[PBEsol (partly with r2SCAN force constants) + T-matrix and Boltzmann transport] 4H-SiC, point defect Zr(C), 4H polytype, quasi-cubic (k) C site, charge +1, 1 unpaired electron, Zr relaxed off the site, no free-carrier scattering, 1e20 defects/cm³, averaged over directions (remark: the same calculation in r2SCAN missed its lab check on dopants that give free carriers; leaves out scattering by the defect's spin or reorientation; from a small supercell, whose images affect the defect strongly): lattice thermal conductivity κ_L at 300 K in the mass-only approximation for defect scattering = 168 W/mK